DFT results

CaSnO3 (space group Pnma), (100) surface, 8.5 Å film; PET-OMat-S (machine-learned potential); surface energy per unit area 1.17 J/m²
monoclinic ordered In0.1Ga0.1Al0.8As0.4Sb0.6 (space group #6); revTPSS; median photon energy of the optical transitions 3.777 eV
Cs4K3RbHg4Te4 (space group P222); r2SCAN meta-GGA; harmonic average of the effective mass of holes over crystal directions 0.803 m_e; mixing energy relative to CsRbHgTe and CsKHgTe in the P4222 structure 4.439 meV atom⁻¹
monoclinic Fe3Co2Ni3B4 (space group #8); MACE-MPA-0 (machine-learned potential); volume per atom 8.8 Å³ per atom